Simulation summary

LiCoN (Pmn21), +4.5% biaxial strain in the (010) plane, other dimensions held
functional: DFT-r2SCAN
computed energy band gap: 0.0 eV

Sn₂NbSe₃Te₃ (P3m1, trigonal)
functional: PBEsol+DMFT
largest screened d-shell local moment in the paramagnetic phase: 0.342 μB
largest instantaneous d-electron local moment: 1.778 μB
quasiparticle mass renormalization: 1.171